HSE06 predicts that the (100) ZrCuGeAs surface (space group P4/nmm) (3.7 Å thick layer) (remark: doubtful: it includes the strain energy of another functional's geometry) has a specific surface energy of 1.38 J/m².
HSE06 predicts that the (100) surface of CoGa2 (space group I4/mmm) (7.9 Å film) (remark: doubtful: it includes the strain energy of another functional's geometry) has a specific surface energy of 1.43 J/m².
AM05 gives the (110) intermetallic Rh5Cu surface (space group C2/m) (10.2 Å thick layer) (remark: doubtful: it includes the strain energy of another functional's geometry) a specific surface energy of 2.88 J/m².
r²SCAN predicts that the (100) surface of YCo2Ge2 (space group P4/nmm) (4.0 Å film) has a specific surface energy of 1.55 J/m².
SevenNet-0 (machine-learned potential) gives the (010) intermetallic NbW surface (space group Cmmm) (4.5 Å thick layer) a specific surface energy of 2.98 J/m².
r²SCAN predicts that the (010) double perovskite Ca2ScOsO6 surface (8.4 Å thick layer) (remark: not the ground state) has a specific surface energy of 1.60 J/m².
HSE06 gives the (11-20) intermetallic TiNiAl2 surface (space group P3m1) (5.6 Å thick layer) (remark: doubtful: it includes the strain energy of another functional's geometry) a specific surface energy of 1.51 J/m².
r2SCAN+rVV10 predicts that the (100) surface of BaSrW2O8 (space group I-4m2) (3.9 Å film) (remark: doubtful: it includes the strain energy of another functional's geometry) has a specific surface energy of 0.44 J/m².
r2SCAN+rVV10+SOC predicts that a (10-10) slab of yttrium gold silicide (YAuSi) (space group P-62m) (12.0 Å thick layer) (remark: doubtful: it includes the strain energy of another functional's geometry) has a specific surface energy of 1.82 J/m².
vdW-DF-cx gives the (0001) surface of VRh3 (space group P63/mmc) (12.8 Å film) (remark: doubtful: it includes the strain energy of another functional's geometry) a specific surface energy of 2.88 J/m².
r2SCAN+SOC gives the (10-10) intermetallic LuIrAl surface (space group P-62m) (12.0 Å thick layer) (remark: doubtful: it includes the strain energy of another functional's geometry) a specific surface energy of 1.77 J/m².
GGA-PBEsol predicts that the (010) intermetallic YAu6Al surface (space group C2/m) (6.5 Å thick layer) has a specific surface energy of 1.18 J/m².
GGA-PBEsol predicts that the (10-10) intermetallic Sc3RuGa2Al3 surface (space group P-62m) (5.7 Å thick layer) has a specific surface energy of 1.72 J/m².
WC predicts that the (110) intermetallic Mn2NiAl3 surface (space group P4/mmm) (7.8 Å thick layer) (remark: doubtful: it includes the strain energy of another functional's geometry) has a specific surface energy of 2.16 J/m².
EAM (force field) predicts that the (001) surface of Au2Ag (space group I4/mmm) (12.3 Å film) has a specific surface energy of 1.33 J/m².
MACE-MPA-0 (machine-learned potential) predicts that the (111) surface of Cs2MnBr6 (space group Fm-3m) (12.2 Å film) has a specific surface energy of 0.07 J/m².
SevenNet-0 (machine-learned potential) predicts that the (11-20) intermetallic Zr2Ni3CuGa2 surface (space group P3m1) (6.1 Å thick layer) has a specific surface energy of 1.43 J/m².
r2SCAN+SOC gives a (100) slab of francium sodium hydride (FrNaH2) (space group P4/nmm) (4.5 Å thick layer) a specific surface energy of 0.22 J/m².
PET-OMAD-S (machine-learned potential) predicts that the (100) BaRu2BP surface (space group I4mm) (4.0 Å thick layer) has a specific surface energy of 1.75 J/m².
PET-OMat-S (machine-learned potential) predicts that the (10-11) intermetallic Pd2AuSn4 surface (space group R-3m) (7.5 Å thick layer) has a specific surface energy of 0.54 J/m².
MS0 predicts that the (100) CuCN2 surface (space group Cmcm) (7.4 Å thick layer) (remark: doubtful: it includes the strain energy of another functional's geometry) has a specific surface energy of 0.74 J/m².
mBEEF predicts that the (10-10) intermetallic Ca2Mg3Ir surface (space group P63/mmc) (10.2 Å thick layer) (remark: doubtful: it includes the strain energy of another functional's geometry) has a specific surface energy of 0.69 J/m².
MACE-MPA-0 (machine-learned potential) gives the (110) intermetallic Mn2IrAl surface (space group F-43m) (6.2 Å thick layer) a specific surface energy of 1.92 J/m².
r²SCAN gives the (100) intermetallic SrMg2AuGa surface (space group I4mm) (8.9 Å thick layer) a specific surface energy of 0.89 J/m².
r²SCAN gives the (11-20) NiAs-type AlP surface (space group P63/mmc) (5.4 Å thick layer) a specific surface energy of 1.13 J/m².
r²SCAN gives the (100) intermetallic Co3Ni surface (space group Pmmn) (6.0 Å thick layer) (remark: doubtful: it includes the strain energy of another functional's geometry) a specific surface energy of 2.25 J/m².
WC gives a (110) slab of strontium vanadium oxide (SrV2O6) (space group C2/m) (13.4 Å thick layer) (remark: doubtful: it includes the strain energy of another functional's geometry) a specific surface energy of 0.50 J/m².
MACE-MPA-0 (machine-learned potential) predicts that the (11-20) surface of Ti4C3Bi (space group R-3m) (6.3 Å film) has a specific surface energy of 2.22 J/m².
r2SCAN+D4 predicts that the (110) intermetallic AgCu4 surface (space group I4/mmm) (7.5 Å thick layer) has a specific surface energy of 1.71 J/m².
r2SCAN+SOC gives a (11-20) slab of hafnium zirconium molybdenum carbide (HfZr2MoC4) (space group R3m) (8.1 Å thick layer) (remark: doubtful: it includes the strain energy of another functional's geometry) a specific surface energy of 3.13 J/m².
GGA-PBEsol predicts that a (100) slab of calcium rhodium antimonide (CaRhSb2) (space group P4/nmm) (4.3 Å thick layer) has a specific surface energy of 0.80 J/m².
LDA predicts that a (010) slab of zirconium nickel silicide (Zr2NiSi2) (space group C2/m) (5.8 Å thick layer) (remark: doubtful: it includes the strain energy of another functional's geometry) has a specific surface energy of 2.66 J/m².